Simulation summary

Crystal & Space group & System & Method & Remark & Result \\
\hline
RuSi$_{2}$ & Fm-3m & - & PET-MAD-S 1.6 (machine-learned potential) & doubtful: the cell is unstable against strain in DFT & second-order elastic constant C$_{11}$ 137.1 GPa; second-order elastic constant C$_{12}$ 142.1 GPa; second-order elastic constant C$_{44}$ -34.41 GPa \\
ZrVSi2 & Pmmm & on the lattice of TiVSi2 & PBE & - & density of electronic states g(E) within roughly 0.2 eV on either side of the Fermi level 0.656 states/eV per atom; mean Fermi velocity ⟨v$_{F}$⟩ 4.074 10⁵ m/s; G$_{Hill}$ 80.34 GPa; Young's modulus (Voigt–Reuss–Hill average) 214.0 GPa; Poisson's ratio from the Hill-averaged bulk and shear moduli 0.332; polycrystalline longitudinal elastic wave velocity v$_{l}$ 7.308 km/s \\
K$_{2}$MoCl$_{6}$ & Fm-3m & - & LDA & - & density of electronic states g(E) within roughly 0.2 eV on either side of the Fermi level 0.471 states/eV per atom; spin polarization near the Fermi level 99.35 %; max. atomic spin moment m$_{s}$ 1.530 μB \\
α-PbO2-type SnO$_{2}$ & Pbcn & -0.75% uniaxial strain along [100] & PET-OMat-S (machine-learned potential) & - & strain energy per atom 0.295 meV per atom; uniaxial stress (tension positive) -1.000 GPa \\
ordered MoSe$_{1.5}$Te$_{0.5}$ & P3m1 & +1.2% biaxial strain in the (0001) plane & GLLB-SC & - & harmonic mean of the directional hole effective masses 1.059 m0 \\
ordered W$_{0.5}$Mo$_{0.5}$N & C2/m & +1% uniaxial strain along [010] & revPBE & - & calculated bandgap energy 0.00 eV \\
WMoIrO$_{9}$ & P4mm & at 6 GPa & LDA & - & calculated bandgap energy 0.00 eV \\
monoclinic Gd2O3 & C2/m & - & r2SCAN & - & max. atomic spin moment m$_{s}$ 6.754 μB \\
PtNiGeSi & Pm & -2% biaxial strain in the (010) plane & PBE & - & average volume per atom 14.3 A^3/atom \\
Fe$_{5}$Co$_{3}$Pt$_{2}$ & P4/mmm & - & PBEsol & - & heat of formation -0.08 eV/atom \\
WTaO$_{4}$ & P-42$_{1}$m & - & PBE & - & density ρ 10.11 g/cm^3; mean nearest-neighbour (NN) spacing 2.011 Å; lattice parameter along the a axis 4.970 Å; unit cell dimension c 5.700 Å; average of the 6 shortest interatomic distances from the Ta site 2.077 Å \\
Ge$_{2}$CSe$_{6}$ & C222 & at 4.5 GPa & r2SCAN+D3(BJ)-ATM & - & average volume per atom 26.7 A^3/atom \\
ordered Ta$_{0.4}$Nb$_{0.6}$P & Amm2 & - & PET-OMAD-S (machine-learned potential) & - & G$_{Hill}$ 105.1 GPa; Young's modulus (Voigt–Reuss–Hill average) 264.7 GPa \\
ordered Ga$_{0.25}$Al$_{0.75}$As & P-3m1 & -3.6% biaxial strain in the (11-20) plane & PBEsol & - & lattice parameter along the a axis 3.686 Å; unit cell dimension c 11.66 Å; density ρ 5.257 g/cm^3; mean nearest-neighbour (NN) spacing 2.563 Å; minimum first-shell distance around As 2.552 Å; longest As–neighbour distance in the first coordination sphere 2.682 Å \\
TaMoS$_{2}$Te$_{2}$ & P-6m2 & - & LDA & - & calculated bandgap energy 0.00 eV \\
PbSnBi$_{2}$ & R3m & at 4 GPa & LDA & - & lattice parameter along the a axis 4.129 Å; density ρ 10.68 g/cm^3; mean nearest-neighbour (NN) spacing 3.059 Å; minimum first-shell distance around Bi 3.050 Å; longest Bi–neighbour distance in the first coordination sphere 3.150 Å; volumetric change -6.922 % \\